Simulation summary

We ran PBEsol on Pd(Ca) in scheelite-type CaMoO4 in I41/a (1/4 substitution) and found that its total spin moment ms of the cell is 2 μ_B and its maximum local spin moment is 1.198 μ_B.
When CaV2O5 in Pmmn is calculated with LDA, the maximum local spin moment is 0.856 μ_B.
When Ca2Pt2SiGe in P21 is calculated with r²SCAN, the calculated energy band gap is 0.00 eV.
When Al3In3P2As3Sb in Pmm2 is calculated with PET-OMAD-S (machine-learned potential), the aggregate compressional wave velocity VP is 4.686 km s⁻¹, the polycrystalline transverse sound velocity is 2.531 km s⁻¹ and the elastic-constant Debye temperature TD is 286.1 K.
When the (11-20) surface plane of Mn2AuC in R-3m (slab thickness = 8.6 Å) is calculated with HSE03 (remark: doubtful: it includes the strain energy of another functional's geometry), the surface energy is 1.64 J/m2.
We ran HSE06 on the (11-20) surface plane of Ga4AlP3As2 in R3m (slab thickness = 3.9 Å) and found that its calculated energy band gap is 2.54 eV.
We ran PBEsol on In6Al2P7Sb in R3m and found that its calculated HOMO-LUMO energy gap ΔEHL is 0.000 eV.
We ran HSE06 on Ti5W in Cmmm and found that its atomic volume is 17.0 Å³ per atom.
When the (110) surface plane of Rh3Pt in P4/mmm (slab thickness = 3.8 Å) is calculated with PBEsol, the work function φ is 5.53 eV.
We ran r2SCAN+D3(BJ)-ATM on V(N)⁰ (site 3 of 3) in In3Al2N5 in R-3m (40-atom supercell, referenced to the pure elements) and found that its E_form is 3.34 eV.
We ran rVV10 on HgPF6Br in P1 (remark: without LO-TO splitting) and found that its top zone-centre optical mode is 782 cm^-1.
When C substituting for S in rock-salt CdS in Fm-3m (1 in 16) is calculated with HSE06, the calculated widest gap in the density of states around EF is 0.506 eV and the calculated HOMO-LUMO energy gap ΔEHL is 0.000 eV. Experiment gives undoped CdS (phase not stated) a band gap of 2.42 eV (direct, bulk).
We ran rVV10 on Bi substituting for Sb in SbAsS3 in Pnma (1 in 8) and found that its energy of substitution is -0.25 eV.
When LaRuGe in P4/nmm is calculated with PBEsol, the atomic volume is 21.4 Å³ per atom.
We ran PBEsol on the (101) surface plane of Ti4GeSi in P4/mcc (slab thickness = 7.7 Å) and found that its near-Fermi-level density of states (DOS, window half-width ≈ 0.2 eV) is 0.958 states/eV per atom.
We ran r²SCAN on C(i)⁰ in Ti2AlSn in P4/mmm (32-atom supercell) and found that its near-Fermi-level density of states (DOS, window half-width ≈ 0.4 eV) is 0.662 states/eV per atom.